Simulation summary

| compound | system | theory | remark | mean nearest-neighbor distance of O [Å] | shortest nearest-neighbor distance of O [Å] | longest nearest-neighbor distance of O [Å] | displacement of O from the lattice site [Å] | mean nearest-neighbor distance of the replaced atom in the undoped host [Å] |
|---|---|---|---|---|---|---|---|---|
| GaN (P63mc) with O on 2.08% of the N sites (9.2×10²⁰ cm⁻³) | periodic array of neutral dopants, at the undoped r2SCAN lattice, site symmetry 3m | r2SCAN meta-GGA | not checked against measurements | 2.023 | 2.021 | 2.030 | 0.00 | 1.948 |